TASK run on complex of one oxygen vacancy and 2 hydrogen atoms near the interface of Al2O3 on the cation-terminated In0.5Ga0.5As(001) surface, 0.1 Å into the In0.5Ga0.5As from interface 1, the upper cation-terminated (001) face of In0.5Ga0.5As against Al2O3 (remark: one site in one model; a metastable level in HSE06; the passivant doesn't stay bonded at the defect; the same calculation in HSE06 missed its lab check) finished: thermodynamic charge-state transition energy (+4/+3) from the valence band top of In0.5Ga0.5As = 0.10 eV